AM05 run on SrCaAsBr [P4/mmm] finished: calculated bandgap energy = 0.00 eV